Calculated properties

Formula; Symmetry; System; Functional; Remark; Segregation energy (on the lowest site near the fault's middle, negative if bound) [eV]
CSi; #186; He occupying an interstitial site at a (6,2) double Shockley fault lying in the (0001) plane, 4H polytype, Zhdanov symbol read towards the Si-terminated face, charge state q = 0; PBEsol on rescaled r2SCAN geometries (VASP); "not checked against measurements; the roomier sites of the hexagonal layers at the fault's edges weren't tried"; 0.530